Relaxed structures from a DFT study of these cases:
- the reaction Ni(THF)* + THF(g) → Ni(THF)2* at the added Ni atom (originally bonded to 4 Cl) on NiCl2(10-14) with one added NiCl2 unit
- the reaction Ni(THF)2* + 2 Cl* → NiCl2(THF)2(g) at the added Ni atom (originally bonded to 4 Cl) on NiCl2(10-14) with one added NiCl2 unit
- the reaction Ni* + 2 Cl* → NiCl2(g) at the added Ni atom (originally bonded to 4 Cl) on NiCl2(10-14) with one added NiCl2 unit
- the reaction Ni* + 2 Cl* + 2 THF(g) → NiCl2(THF)2(g) at the added Ni atom (originally bonded to 4 Cl) on NiCl2(10-14) with one added NiCl2 unit
- the etch reaction NiCl2(s) + 2 THF(g) → NiCl2(THF)2(g) of bulk NiCl2 (R-3m)
- the added Ni atom (originally bonded to 4 Cl) carrying 1 THF on NiCl2(10-14) with one added NiCl2 unit
- the added Ni atom (originally bonded to 4 Cl) carrying 2 THF on NiCl2(10-14) with one added NiCl2 unit

They can include metastable forms and reference structures, such as a clean host or a free molecule. Learned potentials proposed many of the starting structures, and made any amorphous part.

A slab (C8Cl50H16Ni25O2, net moment 50 μB), relaxed in r2SCAN+rVV10 with the first 18 atoms held:
101
Lattice="12.4831 0 0 -4.6805 11.5724 0 0 0 30" pbc="T T F"
Cl 9.55 1.821 6
Cl 6.689 3.749 6
Cl 3.828 5.678 6
Cl 0.968 7.607 6
Cl -1.893 9.536 6
Cl 7.73 11.464 6
Cl 4.924 1.132 6.312
Cl 2.064 3.06 6.312
Cl -0.797 4.989 6.312
Cl 8.825 6.918 6.312
Cl 5.965 8.847 6.312
Cl 3.104 10.775 6.312
Ni 7.295 1.563 6.384
Ni 4.435 3.492 6.384
Ni 1.574 5.42 6.384
Ni -1.287 7.349 6.384
Ni 8.336 9.278 6.384
Ni 5.475 11.207 6.384
Ni 4.867 1.046 8.716
Cl 7.226 1.458 8.702
Ni 1.997 2.971 8.718
Cl 4.36 3.383 8.699
Ni -0.858 4.9 8.731
Cl 1.499 5.312 8.702
Cl 6.418 6.43 8.748
Ni 8.769 6.825 8.721
Cl -1.358 7.242 8.702
Cl 3.555 8.359 8.744
Ni 5.907 8.76 8.713
Cl 8.265 9.17 8.7
Ni 3.048 10.691 8.717
Cl 5.405 11.102 8.702
Cl 2.512 0.642 8.752
Cl -0.356 2.573 8.772
Cl 9.281 4.497 8.779
Cl 0.697 10.289 8.753
Ni 2.474 0.583 11.135
Cl 4.821 0.983 11.104
Cl 1.963 2.904 11.104
Cl -0.893 4.844 11.128
Ni 6.373 6.365 11.132
Cl 8.72 6.775 11.11
Ni 3.509 8.287 11.127
Cl 5.862 8.691 11.101
Ni 0.659 10.229 11.14
Cl 3.006 10.62 11.103
Cl 0.113 0.158 11.175
Ni -0.4 2.51 11.168
Cl 6.873 4.037 11.169
Ni 9.238 4.437 11.184
Cl 4.015 5.944 11.152
Cl 1.147 7.884 11.183
Cl -1.703 9.815 11.168
Cl 9.739 2.114 11.291
Ni 0.067 0.088 13.488
Ni 6.802 3.925 13.481
Ni 3.935 5.856 13.467
Ni 1.112 7.82 13.512
Cl 3.479 8.207 13.514
Ni -1.73 9.736 13.48
Cl 0.617 10.169 13.542
Cl 2.437 0.506 13.56
Cl -0.371 2.408 13.551
Cl 9.156 4.43 13.581
Cl 6.308 6.292 13.553
Ni 9.695 2.081 13.741
Cl 7.374 1.756 13.839
Cl 5.566 11.312 13.846
Cl 4.539 3.68 13.887
Cl 1.689 5.624 13.904
Cl -1.147 7.564 13.936
Cl 8.477 9.473 13.857
H 6.032 8.626 15.143
H 8.068 7.804 16.036
Cl 9.977 2.133 16.081
C 6.087 8.639 16.231
Cl 3.064 10.267 16.229
Ni 4.928 11.466 16.303
H 5.13 8.31 16.641
O 6.269 10.029 16.65
H -4.194 10.499 16.709
C 7.288 7.893 16.793
H 7.018 6.891 17.125
C 7.498 10.178 17.394
C 7.762 8.79 17.942
H 7.643 1.158 17.961
H 7.328 10.948 18.147
H 8.811 8.637 18.192
O 9.414 0.153 18.366
H 4.553 9.67 18.508
C 8.409 1.147 18.741
H 8.911 2.112 18.776
H 7.161 8.621 18.84
H 2.409 10.391 19.236
C 4.544 10.528 19.176
H 5.385 10.476 19.875
C 3.22 10.721 19.887
C 7.854 0.665 20.065
H 6.85 1.047 20.245
H 3.172 10.171 20.827
H 8.499 0.977 20.891

A slab (C8Cl50H16Ni25O2, net moment 50 μB), relaxed in r2SCAN+rVV10 with the first 18 atoms held:
101
Lattice="12.4831 0 0 -4.6805 11.5724 0 0 0 30" pbc="T T F"
Cl 9.55 1.821 6
Cl 6.689 3.749 6
Cl 3.828 5.678 6
Cl 0.968 7.607 6
Cl -1.893 9.536 6
Cl 7.73 11.464 6
Cl 4.924 1.132 6.312
Cl 2.064 3.06 6.312
Cl -0.797 4.989 6.312
Cl 8.825 6.918 6.312
Cl 5.965 8.847 6.312
Cl 3.104 10.775 6.312
Ni 7.295 1.563 6.384
Ni 4.435 3.492 6.384
Ni 1.574 5.42 6.384
Ni -1.287 7.349 6.384
Ni 8.336 9.278 6.384
Ni 5.475 11.207 6.384
Ni 4.866 1.048 8.712
Cl 7.227 1.46 8.702
Ni 2.001 2.976 8.72
Cl 4.363 3.388 8.699
Ni -0.857 4.901 8.73
Cl 1.501 5.316 8.701
Ni 8.766 6.826 8.718
Cl -1.36 7.241 8.701
Ni 5.907 8.761 8.716
Cl 8.264 9.17 8.7
Cl 0.695 10.288 8.741
Ni 3.048 10.691 8.717
Cl 5.405 11.103 8.703
Cl 2.511 0.647 8.755
Cl -0.352 2.576 8.781
Cl 9.279 4.494 8.778
Cl 6.414 6.426 8.758
Cl 3.555 8.359 8.753
Ni 2.477 0.589 11.143
Cl 4.824 0.984 11.096
Cl 1.978 2.918 11.106
Cl -0.891 4.856 11.124
Ni 6.376 6.371 11.145
Cl 8.717 6.778 11.103
Ni 3.514 8.3 11.139
Cl 5.865 8.697 11.105
Ni 0.644 10.22 11.12
Cl 2.998 10.627 11.101
Cl 0.126 0.176 11.202
Ni -0.381 2.523 11.182
Cl 6.871 4.023 11.206
Ni 9.241 4.441 11.173
Cl 4.021 5.951 11.181
Cl 1.16 7.876 11.183
Cl -1.722 9.815 11.161
Cl 9.759 2.117 11.313
Ni 0.087 0.1 13.52
Ni 6.835 3.972 13.526
Cl 9.153 4.469 13.548
Ni 3.958 5.897 13.496
Ni 1.115 7.831 13.513
Cl 3.483 8.24 13.536
Ni -1.755 9.724 13.481
Cl 0.585 10.171 13.493
Cl 2.46 0.517 13.565
Cl -0.33 2.467 13.571
Cl 6.321 6.32 13.575
Ni 9.782 2.122 13.758
Cl 7.42 1.723 13.917
Cl 4.579 3.7 13.928
Cl 1.722 5.64 13.942
Cl -1.136 7.55 13.912
Cl 8.487 9.482 13.943
Cl 5.647 11.393 13.94
H 5.296 1.412 15.795
Cl 9.832 2.458 16.072
H 6.837 3.694 16.134
Cl 2.576 10.453 16.107
Ni 8.239 0.843 16.293
H 3.846 3.007 16.659
C 5.391 1.515 16.878
H 5.221 9.48 16.884
H 10.928 0.097 16.966
O 6.771 1.9 17.183
C 6.807 3.343 17.176
H 5.241 0.543 17.341
C 4.519 2.644 17.433
H 5.195 4.738 17.572
H 7.723 3.648 17.676
C 5.517 3.739 17.864
C 5.542 9.786 17.88
C 5.822 11.275 17.886
O 9.197 0.313 18.056
H 6.421 9.206 18.159
H 3.917 2.308 18.276
H 3.621 8.963 18.504
H 11.123 0.008 18.736
H 2.762 11.144 18.813
H 5.66 3.728 18.946
C 4.382 9.642 18.885
C 3.824 11.065 19.03
H 4.731 9.271 19.849
H 4.037 11.491 20.015

A slab (C8Cl50H16Ni25O2, net moment 50 μB), relaxed in r2SCAN+rVV10 with the first 18 atoms held:
101
Lattice="12.4831 0 0 -4.6805 11.5724 0 0 0 30" pbc="T T F"
Cl 9.55 1.821 6
Cl 6.689 3.749 6
Cl 3.828 5.678 6
Cl 0.968 7.607 6
Cl -1.893 9.536 6
Cl 7.73 11.464 6
Cl 4.924 1.132 6.312
Cl 2.064 3.06 6.312
Cl -0.797 4.989 6.312
Cl 8.825 6.918 6.312
Cl 5.965 8.847 6.312
Cl 3.104 10.775 6.312
Ni 7.295 1.563 6.384
Ni 4.435 3.492 6.384
Ni 1.574 5.42 6.384
Ni -1.287 7.349 6.384
Ni 8.336 9.278 6.384
Ni 5.475 11.207 6.384
Ni 4.866 1.047 8.719
Cl 7.227 1.459 8.703
Ni 2 2.972 8.72
Cl 4.363 3.382 8.7
Ni -0.856 4.901 8.728
Cl 1.504 5.311 8.702
Ni 8.768 6.828 8.718
Cl -1.356 7.241 8.701
Cl 3.552 8.362 8.744
Ni 5.907 8.763 8.712
Cl 8.267 9.172 8.699
Ni 3.048 10.693 8.718
Cl 5.407 11.105 8.702
Cl 2.51 0.643 8.762
Cl -0.355 2.573 8.777
Cl 9.279 4.497 8.775
Cl 6.415 6.432 8.751
Cl 0.693 10.292 8.758
Ni 2.474 0.585 11.147
Cl 4.822 0.985 11.111
Cl 1.972 2.907 11.107
Cl -0.889 4.852 11.121
Ni 6.374 6.374 11.139
Cl 8.721 6.784 11.1
Ni 3.509 8.289 11.125
Cl 5.863 8.699 11.096
Ni 0.658 10.231 11.147
Cl 3.007 10.626 11.104
Cl 0.11 0.166 11.205
Ni -0.389 2.519 11.174
Cl 6.872 4.04 11.187
Ni 9.239 4.449 11.172
Cl 4.018 5.943 11.162
Cl 1.144 7.889 11.184
Cl -1.708 9.82 11.18
Cl 9.749 2.12 11.308
Ni 0.079 0.103 13.522
Ni 6.818 3.971 13.503
Ni 3.952 5.878 13.483
Ni 1.12 7.823 13.514
Cl 3.485 8.217 13.498
Ni -1.739 9.725 13.492
Cl 2.443 0.506 13.58
Cl -0.341 2.447 13.558
Cl 9.164 4.484 13.551
Cl 6.316 6.326 13.559
Cl 0.615 10.172 13.55
Ni 9.735 2.15 13.746
Cl 7.407 1.786 13.891
Cl 4.567 3.703 13.941
Cl 1.705 5.63 13.912
Cl -1.139 7.558 13.938
Cl 8.467 9.467 13.881
Cl 5.605 11.391 13.986
H 6.303 9.492 16.018
Cl 9.953 2.407 16.063
Cl 3.162 10.121 16.205
H -3.772 10.853 16.312
Ni 9.17 0.286 16.381
H 7.106 3.098 16.665
H 6.412 0.787 16.887
H 12.015 1.118 17.049
H 8.252 8.623 17.143
C 6.353 9.661 17.096
O 6.065 11.078 17.349
C -4.068 10.798 17.362
H 5.568 9.09 17.586
C 7.749 9.452 17.641
C 11.984 0.214 17.655
C 6.792 2.822 17.673
C 6.735 1.311 17.784
H 5.827 3.286 17.873
O 8.11 0.923 18.039
H -3.186 10.982 17.975
H 8.53 3.987 18.302
H 6.134 0.981 18.638
H 11.945 0.487 18.714
C 7.873 3.214 18.698
H 7.721 9.253 18.716
H 9.708 1.979 18.774
C 8.638 1.906 18.959
H 7.429 3.583 19.624
H 8.469 1.528 19.971

A slab (C8Cl50H16Ni25O2, net moment 50 μB), relaxed in r2SCAN+rVV10 with the first 18 atoms held:
101
Lattice="12.4831 0 0 -4.6805 11.5724 0 0 0 30" pbc="T T F"
Cl 9.55 1.821 6
Cl 6.689 3.749 6
Cl 3.828 5.678 6
Cl 0.968 7.607 6
Cl -1.893 9.536 6
Cl 7.73 11.464 6
Cl 4.924 1.132 6.312
Cl 2.064 3.06 6.312
Cl -0.797 4.989 6.312
Cl 8.825 6.918 6.312
Cl 5.965 8.847 6.312
Cl 3.104 10.775 6.312
Ni 7.295 1.563 6.384
Ni 4.435 3.492 6.384
Ni 1.574 5.42 6.384
Ni -1.287 7.349 6.384
Ni 8.336 9.278 6.384
Ni 5.475 11.207 6.384
Cl 2.52 0.644 8.745
Ni 4.871 1.051 8.711
Cl 7.228 1.462 8.704
Ni 2.002 2.973 8.714
Cl 4.368 3.386 8.701
Ni -0.866 4.896 8.731
Cl 1.5 5.311 8.699
Ni 8.763 6.82 8.733
Cl -1.364 7.238 8.701
Cl 3.555 8.363 8.743
Ni 5.909 8.756 8.719
Cl 8.262 9.167 8.7
Cl 0.697 10.289 8.73
Ni 3.051 10.696 8.71
Cl 5.405 11.101 8.703
Cl -0.354 2.571 8.775
Cl 9.27 4.493 8.807
Cl 6.417 6.423 8.779
Ni 2.482 0.581 11.128
Cl 4.83 0.969 11.101
Cl 1.986 2.907 11.093
Cl -0.879 4.852 11.118
Cl 8.72 6.792 11.122
Cl 1.148 7.874 11.138
Ni 3.511 8.301 11.12
Cl 5.853 8.709 11.106
Cl -1.714 9.801 11.139
Ni 0.643 10.214 11.098
Cl 2.99 10.626 11.103
Cl 0.135 0.166 11.178
Ni -0.374 2.52 11.169
Ni 9.239 4.45 11.226
Cl 4.009 5.971 11.165
Ni 6.378 6.373 11.181
Cl 9.764 2.121 11.349
Cl 6.889 4.05 11.334
Ni 1.065 7.766 13.448
Ni 0.095 0.084 13.49
Cl -0.266 2.459 13.548
Ni 3.934 5.863 13.472
Cl 3.425 8.239 13.539
Ni -1.791 9.689 13.451
Cl 0.57 10.121 13.509
Cl 2.465 0.474 13.552
Cl 9.239 4.484 13.585
Cl 6.268 6.402 13.582
Ni 9.865 2.151 13.792
Cl 4.519 3.689 13.822
Ni 6.84 4.082 13.779
Cl 1.679 5.61 13.9
Cl -1.178 7.511 13.87
Cl 8.46 9.451 13.9
Cl 5.666 11.413 13.924
Cl 7.476 1.771 14.052
H 2.829 10.725 15.049
Cl 10.108 2.473 16.123
C 2.453 10.773 16.073
H 1.419 11.116 16.066
Cl 6.935 4.206 16.154
H 2.47 8.605 16.226
H 4.779 9.378 16.209
Ni 7.887 2.156 16.37
O 7.904 0.184 16.815
C 2.711 9.486 16.821
C 4.208 9.618 17.109
H 5.275 11.538 17.058
C 4.363 11.093 17.451
H 2.13 9.456 17.746
H 4.55 8.974 17.919
H 5.861 2.262 18.228
H 8.75 4.273 18.26
O 7.923 2.375 18.421
H 4.28 11.298 18.521
C 6.6 2.348 19.026
C 8.704 3.467 18.995
H 9.706 3.081 19.175
H 6.157 4.445 19.156
H 6.55 1.462 19.666
C 6.491 3.64 19.813
C 7.941 3.872 20.24
H 8.144 4.904 20.523
H 5.799 3.556 20.65
H 8.2 3.224 21.082

A slab (C8Cl50H16Ni25O2, net moment 50 μB), relaxed in r2SCAN+rVV10 with the first 18 atoms held:
101
Lattice="12.4831 0 0 -4.6805 11.5724 0 0 0 30" pbc="T T F"
Cl 9.55 1.821 6
Cl 6.689 3.749 6
Cl 3.828 5.678 6
Cl 0.968 7.607 6
Cl -1.893 9.536 6
Cl 7.73 11.464 6
Cl 4.924 1.132 6.312
Cl 2.064 3.06 6.312
Cl -0.797 4.989 6.312
Cl 8.825 6.918 6.312
Cl 5.965 8.847 6.312
Cl 3.104 10.775 6.312
Ni 7.295 1.563 6.384
Ni 4.435 3.492 6.384
Ni 1.574 5.42 6.384
Ni -1.287 7.349 6.384
Ni 8.336 9.278 6.384
Ni 5.475 11.207 6.384
Ni 4.861 1.044 8.717
Cl 7.226 1.459 8.702
Ni 1.994 2.965 8.735
Cl 4.357 3.381 8.701
Ni -0.857 4.888 8.733
Cl 1.499 5.306 8.703
Cl 6.413 6.436 8.736
Ni 8.77 6.826 8.711
Cl -1.358 7.235 8.7
Cl 3.558 8.363 8.73
Ni 5.912 8.769 8.707
Cl 8.265 9.175 8.701
Cl 0.704 10.288 8.744
Ni 3.052 10.698 8.71
Cl 5.408 11.108 8.703
Cl 2.506 0.641 8.773
Cl -0.351 2.562 8.804
Cl 9.28 4.491 8.766
Cl 4.834 0.974 11.102
Cl 1.974 2.906 11.129
Cl 6.858 4.044 11.142
Cl -0.901 4.846 11.126
Cl 4.006 5.953 11.145
Ni 6.372 6.373 11.113
Cl 8.713 6.776 11.09
Cl 1.161 7.874 11.149
Ni 3.512 8.294 11.101
Cl 5.854 8.699 11.097
Cl -1.675 9.802 11.144
Ni 0.664 10.226 11.127
Cl 3.011 10.618 11.102
Ni 2.472 0.575 11.169
Ni -0.389 2.503 11.226
Ni 9.232 4.439 11.16
Cl 0.122 0.177 11.309
Cl 9.742 2.113 11.303
Ni 6.784 3.935 13.451
Cl 9.119 4.466 13.546
Ni 3.937 5.845 13.453
Cl 6.293 6.304 13.532
Ni 1.08 7.768 13.458
Cl 3.46 8.211 13.521
Ni -1.754 9.682 13.451
Cl 2.526 0.465 13.562
Cl -0.4 2.473 13.602
Cl 0.63 10.112 13.557
Ni 0.161 0.1 13.744
Ni 9.666 2.141 13.73
Cl 8.483 9.374 13.717
Cl 7.347 1.753 13.765
Cl 4.532 3.681 13.888
Cl 1.7 5.603 13.916
Cl -1.155 7.498 13.876
Cl 5.558 11.387 13.978
H 5.792 8.833 15.085
H 3.53 10.041 15.716
Cl 0.311 0.122 16.112
Cl 9.723 2.333 16.089
H 4.977 6.796 16.064
C 5.888 8.759 16.17
Ni 10.545 0.264 16.338
H 2.882 7.875 16.387
H 6.943 8.74 16.434
C 3.876 9.773 16.718
C 5.04 7.638 16.754
O 5.317 9.953 16.773
C 3.662 8.291 17.024
H 3.447 10.457 17.451
H 5.478 7.272 17.682
H -0.675 2.251 17.917
H 3.361 8.143 18.06
O 10.729 0.539 18.39
H 7.22 10.408 18.598
C 11.428 1.758 18.809
H 0.921 1.01 19.2
C 6.515 10.993 19.195
H 10.688 2.399 19.294
H 5.647 10.38 19.435
C 0.028 1.29 19.761
C 11.873 0.054 20.392
H 0.296 2.059 20.485
H 7.914 10.954 20.855
H 11.134 0.344 21.144

A slab (C8Cl50H16Ni25O2, net moment 50 μB), relaxed in r2SCAN+rVV10 with the first 18 atoms held:
101
Lattice="12.4831 0 0 -4.6805 11.5724 0 0 0 30" pbc="T T F"
Cl 9.55 1.821 6
Cl 6.689 3.749 6
Cl 3.828 5.678 6
Cl 0.968 7.607 6
Cl -1.893 9.536 6
Cl 7.73 11.464 6
Cl 4.924 1.132 6.312
Cl 2.064 3.06 6.312
Cl -0.797 4.989 6.312
Cl 8.825 6.918 6.312
Cl 5.965 8.847 6.312
Cl 3.104 10.775 6.312
Ni 7.295 1.563 6.384
Ni 4.435 3.492 6.384
Ni 1.574 5.42 6.384
Ni -1.287 7.349 6.384
Ni 8.336 9.278 6.384
Ni 5.475 11.207 6.384
Ni 4.869 1.046 8.719
Cl 7.224 1.455 8.703
Cl -0.341 2.568 8.742
Ni 2.008 2.973 8.714
Cl 4.365 3.384 8.701
Ni -0.863 4.898 8.714
Cl 1.5 5.312 8.698
Ni 8.758 6.825 8.724
Cl -1.363 7.241 8.699
Ni 5.902 8.75 8.723
Cl 8.26 9.169 8.7
Ni 3.045 10.686 8.72
Cl 5.402 11.095 8.7
Cl 2.519 0.641 8.754
Cl 9.269 4.498 8.753
Cl 6.41 6.427 8.77
Cl 3.548 8.356 8.759
Cl 0.693 10.285 8.759
Ni 2.482 0.583 11.139
Cl 4.823 0.978 11.112
Ni -0.383 2.511 11.123
Cl 1.968 2.906 11.103
Ni 9.215 4.433 11.142
Cl -0.892 4.836 11.093
Cl 8.721 6.773 11.11
Ni 3.508 8.294 11.149
Cl 5.851 8.699 11.113
Ni 0.654 10.228 11.143
Cl 2.998 10.62 11.113
Cl 0.128 0.162 11.165
Cl 9.764 2.09 11.175
Cl 3.994 5.962 11.185
Ni 6.368 6.358 11.177
Cl 1.142 7.883 11.192
Cl -1.705 9.809 11.185
Cl 6.868 4.047 11.255
Ni 0.063 0.067 13.472
Ni 9.698 2.045 13.515
Cl -0.397 2.43 13.537
Cl 9.238 4.385 13.5
Ni 3.948 5.843 13.501
Ni 1.086 7.784 13.507
Ni -1.776 9.713 13.497
Cl 2.427 0.498 13.569
Cl 6.284 6.341 13.567
Cl 3.439 8.221 13.572
Cl 0.591 10.152 13.571
Cl 7.449 1.703 13.693
Ni 6.847 3.969 13.735
Cl 4.517 3.662 13.853
Cl 1.677 5.604 13.943
Cl -1.165 7.534 13.941
Cl 8.458 9.459 13.901
Cl 5.614 11.396 13.889
H -1.302 4.422 15.374
H 2.675 10.28 15.623
H 5.884 1.212 15.833
H 11.303 1.112 16.13
Cl 7.088 4.206 16.092
H 0.605 2.73 16.251
O 10.189 2.854 16.323
C -1.695 4.209 16.368
H 9.982 4.908 16.592
H 0.466 10.638 16.627
H 4.583 11.403 16.555
C 2.647 10.393 16.709
C 6.228 0.936 16.83
O 7.684 1.116 16.831
C 11.186 1.903 16.87
C -0.043 2.716 17.13
C 3.662 11.429 17.134
H 2.828 9.422 17.17
C 1.333 11.038 17.153
Ni 8.414 2.881 17.314
H 0.147 4.897 17.257
C -0.599 4.115 17.4
H 5.801 1.616 17.568
H 10.765 1.503 17.792
H 0.519 2.314 17.973
H 1.184 10.895 18.225
H 3.88 11.396 18.206
H -1.01 4.182 18.409
Cl 8.971 2.771 19.397

A slab (C8Cl50H16Ni25O2, net moment 50 μB), relaxed in r2SCAN+rVV10 with the first 18 atoms held:
101
Lattice="12.4831 0 0 -4.6805 11.5724 0 0 0 30" pbc="T T F"
Cl 9.55 1.821 6
Cl 6.689 3.749 6
Cl 3.828 5.678 6
Cl 0.968 7.607 6
Cl -1.893 9.536 6
Cl 7.73 11.464 6
Cl 4.924 1.132 6.312
Cl 2.064 3.06 6.312
Cl -0.797 4.989 6.312
Cl 8.825 6.918 6.312
Cl 5.965 8.847 6.312
Cl 3.104 10.775 6.312
Ni 7.295 1.563 6.384
Ni 4.435 3.492 6.384
Ni 1.574 5.42 6.384
Ni -1.287 7.349 6.384
Ni 8.336 9.278 6.384
Ni 5.475 11.207 6.384
Ni 4.864 1.029 8.733
Cl 7.218 1.447 8.704
Cl -0.352 2.586 8.737
Ni 2.005 2.969 8.708
Cl 4.364 3.374 8.7
Cl 9.282 4.51 8.747
Ni -0.85 4.916 8.714
Cl 1.504 5.321 8.7
Cl 6.429 6.43 8.74
Ni 8.776 6.841 8.714
Cl -1.351 7.255 8.703
Ni 5.901 8.757 8.71
Cl 8.27 9.175 8.7
Ni 3.032 10.68 8.734
Cl 5.393 11.096 8.7
Cl 2.52 0.627 8.76
Cl 3.537 8.357 8.761
Cl 0.686 10.273 8.817
Cl 0.082 0.196 11.12
Ni 2.461 0.578 11.143
Cl 4.82 0.982 11.132
Ni -0.393 2.527 11.12
Cl 1.953 2.919 11.079
Ni 9.241 4.45 11.129
Cl -0.9 4.851 11.106
Cl 4.049 5.94 11.129
Ni 6.39 6.371 11.123
Cl 8.738 6.77 11.106
Ni 3.513 8.284 11.148
Cl 5.877 8.691 11.081
Cl 3.006 10.621 11.134
Cl 9.725 2.11 11.161
Cl 6.889 4.023 11.163
Ni 0.651 10.223 11.234
Cl 1.144 7.913 11.348
Cl -1.679 9.815 11.336
Ni -0.005 0.086 13.429
Ni 3.985 5.819 13.44
Cl 2.331 0.625 13.498
Ni 9.671 2.02 13.474
Cl -0.472 2.451 13.543
Ni 6.829 3.936 13.476
Cl 6.352 6.269 13.546
Cl 3.609 8.187 13.503
Cl 9.191 4.373 13.563
Cl 1.748 5.495 13.701
Cl 8.336 9.458 13.674
Cl 0.653 10.246 13.716
Ni 1.262 7.78 13.772
Ni -1.85 9.864 13.752
Cl 7.423 1.749 13.904
Cl 4.595 3.639 13.907
Cl 5.552 11.409 13.901
Cl -1.088 7.645 14.264
H 5.127 0.708 15.645
H 2.621 10.771 15.777
Cl 1.703 7.817 16.077
Cl -2.035 10.279 16.065
Ni -0.073 9.189 16.222
C 5.167 0.576 16.729
H -2.907 7.37 16.683
H 8.297 1.05 16.823
H 6.337 2.386 16.783
C 2.397 10.845 16.845
H -0.661 6.47 16.882
O 0.947 10.792 17.017
H 4.167 0.67 17.141
C 7.492 0.62 17.42
C 6.209 1.478 17.373
H 2.808 9.982 17.36
C -2.627 7.08 17.696
C -1.126 6.885 17.773
H 9.313 6.172 17.958
O -0.608 8.231 17.951
H -3.581 8.96 18.257
H 7.847 0.513 18.444
H 5.901 1.766 18.378
H -0.825 6.302 18.651
C -2.886 8.238 18.681
H -1.454 9.932 18.73
C -1.5 8.86 18.905
H 9.186 7.879 19.625
H -1.106 8.636 19.901
